First-principles data

When an ordered monolayer of the carboxylic acid C12H24O3 (R-COOH → RCOO* + H*, R = 11-hydroxyundecyl, H* on a surface anion) on bare rutile TiO2(110) is calculated with rev-vdW-DF2 (remark: not checked against measurements; sensitive to the slab's thickness; a small difference, which magnifies errors; at one density or more, not every molecule is bonded to the surface; at one density or more, protons moved, so the layer isn't quite the equation's product), the ΔE per added molecule (3.49 → 5.23 molecules/nm², ΔE < 0 favorable) is -1.9 eV.